Computed values

HSE06 hybrid DFT predicts that an N vacancy near the interface of Si3N4 on the polar faces of Al0.25Ga0.75N (1.4 Å into the Al0.25Ga0.75N from interface 1, the metal face, (0001), of Al0.25Ga0.75N against Si3N4, at a site bonded to 4 Ga) (remark: one site in one model) has a total spin moment in charge state 0 of 1 μB, a d_min(Ga–Ga) across the vacancy, q = 0 of 2.83 angstrom and a max. Hirshfeld spin per atom (Ga, q = 0) of 0.24 μB.
HSE06 hybrid DFT predicts that a near-interface V_O–H defect in the m-HfO2(001)/a-SiO2 stack (0.7 Å from interface 1 in m-HfO2) (remark: one site in one model; its rebonding leaves an atom further out short of a bond) has a total spin moment in charge state -1 of 0.00 μB, a shortest bond distance from the H atom, to a neighbouring Hf, charge state -1 of 1.886 angstrom and a q_IAO(H), charge state -1 of -0.30 e.
HSE06 hybrid DFT gives a Ga vacancy near the interface of pseudomorphic In0.5Ga0.5As on InP(001) (5.2 Å into the In0.5Ga0.5As from interface 1, at a site bonded to 4 As) (remark: one site in one model; the defect moves or rebonds away from this site) a total spin moment in charge state +3 of 0.00 μB and a d_min(As–As) across the vacancy, q = +3 of 2.46 angstrom.
HSE06 hybrid DFT gives interstitial H near the Si(001)/Al2O3 interface (a-Al2O3, 0.8 Å from interface 2 (bottom Si(001) face against Al2O3), 1 O neighbours for q = +1, 1 Si neighbours for q = -1) (remark: one site in one model) a total spin moment in charge state +1 of 0.00 μB, a shortest bond distance from the H atom, to a neighbouring O, charge state +1 of 0.999 angstrom and a q_IAO(H), charge state +1 of 0.40 e.
HSE06 hybrid DFT predicts that an O vacancy with 2 N in place of 2 O beside it near the interface of amorphous SiO2 on β-Ga2O3(-201) (1.0 Å inside β-phase Ga2O3 from interface #1) (remark: one site in one model) has a total spin moment in charge state 0 of 0.00 μB.
HSE06 hybrid DFT predicts that V_O–H complex near the a-HfO2/a-Al2O3 interface (within non-crystalline Al2O3, 1.9 Å from interface no. 1) (remark: one site in one model) has a total spin moment in charge state +1 of 0.00 μB, a shortest bond distance from the H atom, to a neighbouring Al, charge state +1 of 1.649 angstrom and a q_IAO(H), charge state +1 of -0.27 e.
HSE06 hybrid DFT predicts that a Ga vacancy near the interface of pseudomorphic Al0.25Ga0.75N on GaN(0001) (4.2 Å into the GaN from interface 2, the N face, (000-1), of GaN against Al0.25Ga0.75N, at a site bonded to 4 N) (remark: one site in one model) has a total spin moment in charge state 0 of 3 μB, a d_min(N–N) across the vacancy, q = 0 of 3.43 angstrom and a max. Hirshfeld spin per atom (N, q = 0) of 0.70 μB.
HSE06 hybrid DFT gives an N vacancy with added F near the Al2SiO5/GaN(0001) interface (distance from interface 2 0.8 Å, within GaN, (000-1) N-face in contact with Al2SiO5) (remark: one site in one model; its depth differs with its charge) a total spin moment in charge state 0 of 0.00 μB, a shortest bond distance from the F atom, to a neighbouring Al, charge state 0 of 1.853 angstrom and a q_IAO(F), charge state 0 of -0.50 e.
HSE06 hybrid DFT predicts that B on C's site with added H near the interface of SiO2 on 4H-SiC(11-20) (2.2 Å into the 4H-SiC from interface 1) (remark: one site in one model) has a total spin moment in charge state -1 of 1 μB and a max. Hirshfeld spin per atom (Si, q = -1) of 0.37 μB.
HSE06 hybrid DFT gives an O vacancy with added NH near the interface of amorphous SiO2 on amorphous InGaZnO4 (3.3 Å into the amorphous InGaZnO4 from interface 1) (remark: one site in one model; the passivant doesn't stay bonded at the defect; its depth differs with its charge) a total spin moment in charge state +5 of 1 μB and a max. Hirshfeld spin per atom (N, q = +5) of 0.50 μB.
HSE06 hybrid DFT predicts that the V_O + 2H defect close to the orthorhombic Hf0.5Zr0.5O2(100)/amorphous SiO2 interface (within non-crystalline SiO2, 1.9 Å from interface no. 1) (remark: one site in one model; the passivant doesn't stay bonded at the defect; the defect moves or rebonds away from this site) has a total spin moment in charge state +4 of 0.00 μB.
HSE06 hybrid DFT gives a Si vacancy near the Al2O3/4H-SiC(0001) interface (z = 5.9 Å on the 4H-SiC side of interface 1 (Si-face (0001) 4H-SiC against Al2O3), bonded to 4 C atoms) (remark: one site in one model) a total spin moment in charge state -3 of 1 μB, a d_min(C–C) across the vacancy, q = -3 of 3.37 angstrom and a max. Hirshfeld spin per atom (C, q = -3) of 0.55 μB.
HSE06 hybrid DFT predicts that Ge on Ga's site with added H near the interface of Al2O3 on cation-terminated In0.5Ga0.5As(001) (interface 1 (cation-terminated upper (001) face of In0.5Ga0.5As under Al2O3), 3.6 Å into In0.5Ga0.5As) (remark: one site in one model) has a total spin moment in charge state +1 of 1 μB and a max. Hirshfeld spin per atom (As, q = +1) of 0.32 μB.
HSE06 hybrid DFT gives Pt on Si's site with added H near the interface of SiO2 on Si0.75Ge0.25(001) strained to Si (3.4 angstroms inside the Si0.75Ge0.25 from interface 1) (remark: one site in one model) a total spin moment in charge state -1 of 0.00 μB.
HSE06 hybrid DFT predicts that N on O's site near the interface of Al2O3 on Al0.25Ga0.75N(0001) (1.7 Å into the amorphous Al2O3 from interface 2, the N face, (000-1), of Al0.25Ga0.75N against Al2O3, at a site bonded to 3 Al) (remark: one site in one model; the defect moves or rebonds away from this site) has a total spin moment in charge state -1 of 0.00 μB, a shortest bond distance from the N atom, to a neighbouring H, charge state -1 of 1.026 angstrom and a q_IAO(N), charge state -1 of -1.00 e.
rev-vdW-DF2 on r2SCAN+rVV10 geometries predicts that one O2 molecule on free-standing monolayer 1H-MoS2 with two S vacancies, one in each face and as close as they can be (in its physisorption well) (remark: the molecule can also react with the sheet) has a total m_spin of 2 μB.
HSE06 hybrid DFT predicts that a Si vacancy near the interface of SiO2 on relaxed Si0.5Ge0.5(001) (8.9 Å into the Si0.5Ge0.5 from interface 2, at a site bonded to 2 Ge + 2 Si) (remark: one site in one model) has a total spin moment in charge state -2 of 0.00 μB and a d_min(Si–Si) across the vacancy, q = -2 of 2.52 angstrom.
HSE06 hybrid DFT predicts that interstitial H near the interface of HfO2 on Ge(001) (2.3 Å into the Ge from interface 2, the lower (001) face of Ge against HfO2, bonded to 2 Ge at charge +1, bonded to 1 Ge at charge -1) (remark: one site in one model; its depth differs with its charge) has a total spin moment in charge state -1 of 0.00 μB, a shortest bond distance from the H atom, to a neighbouring Ge, charge state -1 of 1.564 angstrom and a q_IAO(H), charge state -1 of -0.13 e.
HSE06 hybrid DFT gives interstitial O near the interface of monoclinic ZrO2(001) on amorphous SiO2 (4.1 Å into the amorphous SiO2 from interface 1, bonded to 2 Si at charge 0, bonded to 2 Si at charge -2) (remark: one site in one model; the defect moves or rebonds away from this site) a total spin moment in charge state 0 of 0.00 μB, a shortest bond distance from the O atom, to a neighbouring Si, charge state 0 of 1.611 angstrom and a q_IAO(O), charge state 0 of -0.93 e.
HSE06 hybrid DFT predicts that W on Ga's site with added H near the interface of amorphous HfO2 on amorphous InGaZnO4 (1.4 Å into the amorphous InGaZnO4 from interface 1) (remark: one site in one model) has a total spin moment in charge state +4 of 0.00 μB.
HSE06 hybrid DFT gives interstitial O near the interface of amorphous Al2O3 on amorphous InGa3Zn2O8 (6.9 Å into the amorphous InGa3Zn2O8 from interface 2, bonded to 2 O at charge +2, bonded to 1 Ga + 2 In at charge -2) (remark: one site in one model) a total spin moment in charge state +1 of 1 μB, a length of the shortest bond formed by the O atom, with O, in the +1 charge state of 1.307 angstrom, a q_IAO(O), charge state +1 of -0.15 e and a max. Hirshfeld spin per atom (O, q = +1) of 0.56 μB.
HSE06 hybrid DFT predicts that N on O's site near the interface of amorphous Al2O3 on amorphous InGaZnO4 (0.4 Å into the amorphous Al2O3 from interface 2, at a site bonded to 2 Al + 2 In) (remark: one site in one model) has a total spin moment in charge state 0 of 1 μB, a shortest bond distance from the N atom, to a neighbouring Al, charge state 0 of 1.856 angstrom, a q_IAO(N), charge state 0 of -0.76 e and a max. Hirshfeld spin per atom (N, q = 0) of 0.67 μB.
HSE06 hybrid DFT predicts that an O vacancy with added F near the interface of Al2O3 on Ge(001) (0.4 Å into the amorphous Al2O3 from interface 1, the upper (001) face of Ge against Al2O3) (remark: one site in one model) has a total spin moment in charge state -3 of 0.00 μB, a shortest bond distance from the F atom, to a neighbouring Al, charge state -3 of 1.699 angstrom and a q_IAO(F), charge state -3 of -0.59 e.
HSE06 hybrid DFT predicts that interstitial O near the interface of HfO2/SiO2 on Si(001) (2.7 Å into the amorphous SiO2 from interface 2, the first interface of SiO2 with HfO2, bonded to 2 Si at charge -1, bonded to 2 Si at charge -2) (remark: one site in one model; its rebonding leaves an atom further out short of a bond) has a total spin moment in charge state -2 of 0.00 μB, a shortest bond distance from the O atom, to a neighbouring Si, charge state -2 of 1.597 angstrom and a q_IAO(O), charge state -2 of -0.93 e.